According to HSEsol, Hg4Se3S (Amm2) (at 2 GPa) has a calculated VBM–CBM gap of 0.00 eV.

At the rVV10 level, SnZr3SSe7 (#156) shows a softest optical mode frequency at q = 0 (negative if unstable) of 16.10 1/cm.

According to hybrid DFT (HSE06), TiWCAs (#186) has a V/N of 13.0 Å³ per atom.

At the r2SCAN+SOC level, Pd4AuSn (C2) shows a formation energy of -0.33 eV/atom.

According to PET-OMAD-S (machine-learned potential), ScTiW4 (#216) has a softest optical mode frequency at q = 0 (negative if unstable) of 138.9 1/cm.

At the PBEsol+D3(BJ) level, Sr2MgAlIn2 (#1) shows a density of states within about 0.4 eV of the Fermi energy of 0.461 states/eV per atom.

At the DFT (r2SCAN) level, In5AlN3As3 (#156) shows a V/N of 20.6 Å³ per atom.

According to revPBE0, Hg4Zn2S3Se3 (#156) (-2.25% biaxial (0001) strain at constant perpendicular cell length) has a calculated VBM–CBM gap of 1.12 eV.